Simulation summary

1. aqueous cleavage of the Si-O bond of Si-OH at a corner of the cage Si4O6, whose other corners bear H (a cluster model of SiO2) by OH⁻, 3 further explicit waters, etchant at 1 mol/L, associative path: r2SCAN-D4/SMD//B3LYP-D4 (remark: this method missed its lab check; the change with temperature is unreliable) log10 of the pseudo-first-order Eyring rate constant per bond in s⁻¹ at 80 °C and 1 mol/L etchant 3.9
2. adsorbed atomic H on Si-terminated CoSi<sub>2</sub>(111) precovered with 9.9 × 10¹⁴ Cl atoms/cm², 1.12 nm² cell: rev-vdW-DF2 (remark: the surface itself rearranges; the layer has a lower arrangement that the search missed; may include a further rebuilding of the surface) net Bader charge of the adsorbate -0.35 e, adsorption-induced work function shift Δφ 0.01 eV, highest harmonic wavenumber of the adsorbate 1854 cm^-1
3. otherwise H-terminated Ge(001)-(2×1), reaction AsH3(g) → AsH2* + H* (dissociative adsorption; AsH2 goes to the Ge atom and H to the Sn atom) at the two atoms of one dimer (bare Ge and bare Sn), 2.56 nm² cell: RPBE//r2SCAN+rVV10 (remark: not checked against measurements) adsorption energy before reaction, E(adsorbed) − E(separated) -0.21 eV, energy of the product relative to the separated reactants -0.78 eV
4. excess argon atom in a-Ta<sub>36</sub>Si<sub>14</sub>N<sub>50</sub>, in one cell, at the most stable site, with nearby atoms N 2.69, Ta 2.72, Ta 2.75, N 2.78, N 2.88, N 2.88, Ta 3.11, Ta 3.38 Å away, without zero-point energy: r2SCAN (remark: not checked against measurements; a most stable site has a host atom moved to another place, and a lower one may have been missed; a learned potential made the glass) lowest solution energy per atom vs. Ar gas 2.10 eV
5. a Si vacancy with added 2 H near the interface of amorphous SiO2 on amorphous InGaZnO4, 1.8 Å into the amorphous SiO2 from interface 1: HISS (remark: one site in one model; includes a wider rearrangement of the stack; the same calculation in HSE06 missed its lab check) +2/0 CTL referenced to the VBM of amorphous InGaZnO<sub>4</sub> 2.03 eV
6. aminated (001) surface of monoclinic HfO<sub>2</sub> with 3.8 bridging NH<sub>2</sub> and 3.8 bridging OH groups per nm², C atom (in C5HF6O2; bonded to H and 2 C) of reacted hexafluoroacetylacetone (enol) (split into C5HF6O2 (on Hf) and H (on O)), coverage 0.95 per nm²: r2SCAN on r2SCAN+rVV10 geometries (remark: the surface is metastable, as it has a lower form; other products may be lower) Bader atomic charge q(C) in the electronic ground state 0.00 e, Bader charge on C in the core-hole state, including the charge of the hole -1.24 e, extra electrons in the adsorbate's Bader volumes with the core hole relative to the ground state (overestimate of charge transfer) 0.12
7. tetragonal O4 Si1 Zr1 in I4<sub>1</sub>/amd, No. 141, Mn<sub>i</sub> center, with the pure elements as reservoirs: HSE06 (remark: a lower state may be missing; a hybrid suits this metal reservoir poorly; not checked against measurements) defect formation energy E^f for a mid-gap Fermi level 1.41 eV, preferred defect charge q with the electron chemical potential at mid-gap 2 e, formation energy at the VBM for charge state +4 -7.67 eV, formation energy at the VBM for charge state +3 -6.95 eV, formation energy at the VBM for charge state +2 -5.05 eV, formation energy at the VBM for charge state +1 -0.87 eV
8. SiO<sub>2</sub>/Si(001) stack (structure 4), O atom (bonded to 2 Si at 1.61 to 1.62 Å with an angle of 138°; 2.0 Å from the defect's centre; 3.5 Å into the amorphous SiO2 from the interface) at a Si dangling bond (backed by three O) with added F (charge 0; 2.6 Å into the amorphous SiO2 from the interface) in a stack: HSE06 (remark: one small model of the interface) ground-state intrinsic atomic orbital charge q<sub>IAO</sub> of O -0.92 e